Simulation summary

IrAl (space group Pm-3m), isolated [111] wire in vacuum, 1.56 nm in diameter,, longitudinal transport at 300 K, one 74-atom Al37Ir37 unit per period; PBEsol on rescaled r2SCAN geometries (remark: not checked against measurements); ratio to the bulk's conductivity (at the same constant relaxation time): 0.539
RuAl (space group Pm-3m), freestanding 0.43 nm thick membrane with (111) surface orientation, made, thickness 5 atomic layers, two Al-terminated surfaces, T = 300 K, I ∥ [10-1]; PBEsol on rescaled r2SCAN geometries (remark: not checked against measurements; functionals differ widely on its moments); ratio to the bulk's conductivity (at the same constant relaxation time): 0.308